DFT results

| formula | space group | system | method | remark | result |
|---|---|---|---|---|---|
| clean W(110) | - | reaction [C2H3O2]* + Ta(NMe2)5 → NMe2* + [C2H3O2]Ta(NMe2)4* (Ta(NMe2)5 = pentakis(dimethylamido)tantalum) at a full inhibitor layer of acetic acid (bound by AcOH → C2H3O2* + ½ H2; 7.4 per nm²), supercell area of 1.48 nm² | r2SCAN+rVV10 | not checked against measurements; a surface atom is drawn up, over an unknown barrier; from a constrained structure, not a true saddle | TS energy relative to separated reactants 7.44 eV; activation barrier relative to the adsorbed state 8.09 eV |
| Si(OSiH3)2(SiH3)-H in aqueous solution | - | starting species, no attack yet on the dash-marked bond | ωB97M-V/SMD//B3LYP-D4 | - | Si-H WBO (bond to leaving group) 0.88; IAO charge on the central Si atom 1.24 e; net atomic charge of the leaving H from IAO population analysis -0.18 e; HOMO level -9.711 eV; LUMO energy (may be a diffuse state) 0.897 eV |
| the gas-phase dissociative electron attachment e⁻ + In(AsH3) → In⁻ + AsH3 | - | - | r2SCAN-D4//ωB97X-D3(BJ) | not checked against measurements; an atom's spin-orbit lowering may be too small | 0 K thermochemical threshold energy -0.33 eV |
| amorphous InGaZnO_x (In/Ga/Zn molar ratio 1/3/6) | - | O vacancy (charge +1; the missing O was bonded to 1 Ga and 2 Zn; nearest metals Zn at 1.6 Å, Ga at 1.8 Å, Zn at 2.4 Å, Zn at 2.6 Å and Ga at 2.8 Å) | HSE06 | not checked against measurements; a learned potential made the glass | energy relative to the average of the two neighboring charge states (positive if this form is never stable) 1.56 eV |
| monoclinic HfO2 | P21/c | Al on Hf's site next to interstitial Li, in its lowest form at each charge | DD-r2SCAN | not checked against measurements | P_min (q = 0), lowest principal value of the elastic dipole tensor Pij (P > 0 for expansion) -14.2 eV; median of the three elastic dipole tensor eigenvalues for the defect with charge 0 (positive when the crystal tends to expand) -1.6 eV; largest principal value of the elastic dipole tensor in charge state 0 (positive for lattice expansion) 0.5 eV |
| 4H-SiC | P63mc | As on Si's site next to interstitial O, 4H polytype, charge 0, spin 1/2, on the quasi-cubic site of Si, about C1 symmetry, nucleus: C with 4 Si at 1.89 Å, 3.51 Å from the atom with the most spin | r2SCAN on HSE06 geometries | this charge is never the stable one; probably depends on the cell's size; in a test radical the isotropic part was over 25% off the all-electron value | isotropic ¹³C hyperfine coupling constant 31.9 MHz; ¹³C anisotropic hyperfine parameter b (A∥ = a + 2b) -0.06 MHz |
| rutile-based superlattice of TiO2 and SnO2 layered parallel to the (100) plane | - | 5 then 1 cation planes per repeat, cell relaxed to zero stress and then held fixed, P2/m symmetry, axes referred to ideal rutile, one domain, 0 K | LDA | the same calculation in r2SCAN+rVV10 missed its lab check; the rutile cell can't hold a distortion that may lower it; functionals disagree on whether it's polar; undoped rutile TiO2 comes out much too soft | ⟨εs⟩ 313; out-of-plane static dielectric constant 55.6; static dielectric tensor component εaa 55.6; static dielectric tensor component εbb 103; c-axis static dielectric constant 780 |
| diamond cubic Si | - | (Pd_Si + H_i) complex, total magnetization (μB): 0 for q = +1, 1 for q = 0 | HSE06 | - | trap level Et − Ev (+/0) 0.44 eV; donor ionization energy (+/0) 0.70 eV |
| β-Si3N4(0001) with NH2 and NH coverages of 6.0 and 6.0 nm⁻² | - | band of the symmetric N-H stretch of hydrogen-bonded NH2 bonded to two Si (one mode per cell) at the reacting site after the step N-MoF5* + NH3 → N-MoF4(NH2)* + HF (earlier: MoF6 binds at N-H and loses F as HF; one surface proton had also moved), simulation cell of 1.5 nm² | PBEsol | such values missed their lab check in r2SCAN+rVV10; the product may have lower forms | wave number (harmonic) 2716 cm^-1 |
| peroxide-type STH defect (q = +2) in a-InGaZnO4 (270 K/ps quench) | - | average over sites at the VBM | HSE06 | a learned potential made the glass; not checked against measurements, and a related check on crystals missed | trap depth Ec − Et (2+/0) 1.77 eV; trap level Et − Ev (2+/0) 0.71 eV |
| the reaction Rh(EtCp)(chd)* → Rh(cyclo[C(CHCH3)CHCHCHCH])(chd)* + H* on Rh(211) | - | chd: 1,3-cyclohexadiene | optB88-vdW//rev-vdW-DF2 | the same calculation in rev-vdW-DF2 missed its lab check | ETS − EIS, with the adsorbed reactant as initial state 0.81 eV; TS energy vs. gas-phase reactant -2.75 eV |
| monoclinic Ga2O3 | - | Rh_Ga center, global-minimum configuration found for each charge state | DD-r2SCAN | not checked against measurements | relaxation volume in charge state +2 with the Fermi level at the valence band maximum 2.0 Å³; ΔV_rel (q = +2, EF = EC) 16.3 Å³ |
| lone Mo adatom on the Ti-alloyed Cu(100) surface, with Ti in 25% of top-layer sites | - | - | PBEsol | the same calculation in r2SCAN+rVV10 missed its lab check on metal adatoms; the adatom is metastable, as it's lower once it enters or rearranges the surface; the added element's arrangement is assumed | Eb of the adatom relative to the free atom (negative = bound) -4.711 eV |
| Cl substituting for Al at the Σ5 (310)[001] symmetric tilt grain boundary in CsCl-type RuAl | - | one solute atom per 0.84 nm² | RPBE | not checked against measurements | E_seg at the most stable segregation site, relative to a substitutional site in bulk RuAl (negative if bound) -1.86 eV |
| bare Co(0001) | - | C atom (in C6H6N; bonded to H and 2 C, and to Co of the surface; one of 2 alike) of the adsorbed product of the step aniline → NHPh* + H* (aniline dissociates at a bond to H), coverage 1.19 per nm² | r2SCAN+rVV10 | the product may have lower forms | length of the C–H bond 1.08 angstrom; C–C bond length 1.43 angstrom; C–Co(surf) bond length 2.07 angstrom; height z (z = 0 at the top heavy atom of the adsorbate-free surface) 2.2 angstrom |
| hydroxylated α-cristobalite SiO2(101) with 4.9 single silanols per nm² | - | reaction O-InMe2* + H2O → O-InMe(OH)* + CH4 (co-reactant's ligand exchange; following O-H* + InMe3 → O-InMe2* + CH4; the grafted In is bonded to one O and one OH of the surface), surface supercell of 1.63 nm² | transition-state theory on RPBE//r2SCAN+rVV10 | r2SCAN+rVV10 missed its lab check on barriers | base-10 logarithm of the rate constant (s⁻¹) at 300 °C, with the adsorbed state as the initial state 3.8; base-10 logarithm of the rate constant (s⁻¹) at 400 °C, with the adsorbed state as the initial state 5.3 |